We ran r2SCAN on intermetallic Zr6IrZn5 (Cmmm) and found that its mean Bader basin volume (Zr) is 15.9 Å³, its mean Bader basin volume (Ir) is 27.2 Å³ and its mean Bader basin volume (Zn) is 19.3 Å³.
When intermetallic La2Au4Ga3Al (P-4m2) is calculated with r2SCAN, the mean Bader basin volume (La) is 22.4 Å³, the mean Bader basin volume (Au) is 26.7 Å³, the mean Bader basin volume (Ga) is 15.7 Å³ and the mean Bader basin volume (Al) is 9.3 Å³.
When O24P6Sn4Sr (R-3) is calculated with r2SCAN, the mean Bader basin volume (Sr) is 17.8 Å³, the mean Bader basin volume (Sn) is 9.5 Å³, the mean Bader basin volume (P) is 2.7 Å³ and the mean Bader basin volume (O) is 15.8 Å³.
When ClF6Pu2 (Immm) is calculated with r2SCAN+U, the mean Bader basin volume (Pu) is 16.1 Å³, the mean Bader basin volume (Cl) is 27.8 Å³ and the mean Bader basin volume (F) is 12.9 Å³.